First-principles data

compound  method  Eb [eV]  memory window ΔVth [V]  log₁₀(t_ret/s)  log₁₀ of the erasing time in s
threefold vacancy in HfO2, 5 nm on 3.5 nm of SiO2  VASP (PBEsol, Makov-Payne)  0.000  4.18  8.47  -0.384